InF$_3$(01-12) slab, ligand transfer F* + HBr → Br* + HF, which hands Br to a top In atom (originally bonded to 6 F), A = 1.17 nm² per surface cell; r2SCAN+rVV10; zero-point correction to the activation barrier (from the adsorbed state) -0.02 eV; zero-point correction to the transition-state energy (relative to the separated reactants) 0.02 eV; zero-point correction to the adsorption energy before reaction 0.05 eV; zero-point correction to the reaction energy (from the separated reactants to the separated products) 0.05 eV
Si(100)-(2×1), with one NH2 and one H on each dimer, and every NH2 on the same side of the row, reaction N-H* + AlCl3 → N-AlCl2* + HCl (first ligand exchange), 1.18 nm² cell; r2SCAN+rVV10 (remark: the saddle may be that of another motion); zero-point correction to the activation barrier (from the adsorbed state) -0.12 eV; zero-point correction to the transition-state energy (relative to the separated reactants) -0.04 eV
H-terminated Ge(001)-(2×1) except at the reaction site, reaction SbH3(g) → SbH2* + H* (dissociative adsorption; SbH2 goes to the Sn atom and H to the Ge atom) at the two atoms of one dimer (bare Ge and bare Sn), lateral cell area of 2.56 nm²; r2SCAN+rVV10; zero-point correction to the activation barrier (from the adsorbed state) -0.05 eV; zero-point correction to the transition-state energy (relative to the separated reactants) 0.00 eV; zero-point correction to the adsorption energy before reaction 0.05 eV
α-Al$_2$O$_3$(0001) bearing 15.3 bridging OH per nm² (hydroxylated), reaction O-H* + O-Al(OiPr)2* → (O)2Al(OiPr)* + iPrOH (later ligand exchange; following O-H* + Al(OiPr)3 → O-Al(OiPr)2* + iPrOH; the grafted Al is bonded to one O and two OH of the surface), lateral cell size 1.37 nm²; r2SCAN+rVV10; zero-point correction to the activation barrier -0.09 eV; zero-point correction to the reaction energy (to the separated products) -0.03 eV
(100) face of β-ZrF$_4$, ligand transfer F* + CH3COCl → Cl* + CH3COF, which hands Cl to a top Zr atom (originally bonded to 6 F), A = 1.54 nm² per surface cell; r2SCAN+rVV10; zero-point correction to the activation barrier (from the adsorbed state) -0.01 eV; zero-point correction to the transition-state energy (relative to the separated reactants) 0.05 eV; zero-point correction to the adsorption energy before reaction 0.06 eV; zero-point correction to the reaction energy (from the separated reactants to the separated products) 0.02 eV
hydroxylated α-quartz SiO$_2$(0001) surface with a geminal silanol density of 9.7 OH/nm², etch step (*O)2Si(OH)2 + HF(g) + HF(g) → (*O)2SiF(OH) + HF(g) + H2O(g) (HF replacing OH, with a second HF as the proton's relay), A = 1.44 nm² per surface cell; r2SCAN+rVV10; zero-point correction to the activation barrier (from the adsorbed state) -0.04 eV; zero-point correction to the co-adsorption energy of both molecules before reaction 0.17 eV
HfF4(100), ligand transfer F* + AlH(CH3)2 → H* + AlF(CH3)2, which hands H to a top Hf atom (originally bonded to 6 F), 1.52 nm² cell; r2SCAN+rVV10; zero-point correction to the activation barrier (from the adsorbed state) -0.03 eV; zero-point correction to the transition-state energy (relative to the separated reactants) 0.09 eV; zero-point correction to the adsorption energy before reaction 0.12 eV; zero-point correction to the reaction energy (from the separated reactants to the separated products) 0.01 eV
amorphous Ta2O5 with 4.7 OH per nm², etch step *Ta + *OH + HF(g) + H2O(g) → *Ta-F + H2O(g) + H2O(g) (HF turning OH into H2O, with H2O as the proton's relay), at a site with one Ta that starts bonded to O at 1.88, O at 1.89, O at 1.90, O at 1.91 and O at 2.05 Å, 1.27 nm² cell; r2SCAN+rVV10 (remark: one patch of a glass that a learned potential made; the saddle may be that of another motion; the surface is metastable, as it has a lower form); zero-point correction to the activation barrier (from the adsorbed state) 0.04 eV; zero-point correction to the transition-state energy (relative to the separated reactants) 0.19 eV
hydroxylated anatase-phase TiO$_2$ (001), terminal OH site density 4.7 per nm², reaction O-H* + O-Ti(C5Me5)(OMe)2* → (O)2Ti(C5Me5)(OMe)* + MeOH (later ligand exchange; following O-H* + Ti(C5Me5)(OMe)3 → O-Ti(C5Me5)(OMe)2* + MeOH; the grafted Ti is bonded to one O of the surface), lateral cell area of 1.28 nm²; r2SCAN+rVV10; zero-point correction to the activation barrier 0.00 eV; zero-point correction to the reaction energy (to the separated products) -0.03 eV
bare GaP(110) slab, etch step *PH2 + *PH → *P + PH3(g) (PH3 forming from PH2 and a neighbouring PH; once the site has reacted with 3 HCl), 1.25 nm² slab model; r2SCAN+rVV10 (remark: the initial surface may have a lower form); zero-point correction to the activation barrier -0.14 eV
Ge(110):Cl, reaction PH3(g) + Cl* → PH2* + HCl(g) (exchange with a surface group; the two bonds swap partners) at a surface Ge atom, lateral cell area of 1.36 nm²; r2SCAN+rVV10 (remark: includes the strain of a crowded layer); zero-point correction to the activation barrier (from the adsorbed state) 0.01 eV; zero-point correction to the transition-state energy (relative to the separated reactants) 0.03 eV; zero-point correction to the adsorption energy before reaction 0.02 eV; zero-point correction to the reaction energy (from the separated reactants to the separated products) -0.01 eV
MgF$_2$(110) slab, ligand transfer F* + SiBr4 → Br* + SiFBr3, which hands Br to a top Mg atom (originally bonded to 5 F), A = 1.58 nm² per surface cell; r2SCAN+rVV10; zero-point correction to the activation barrier (from the adsorbed state) -0.02 eV; zero-point correction to the transition-state energy (relative to the separated reactants) -0.02 eV; zero-point correction to the adsorption energy before reaction 0 eV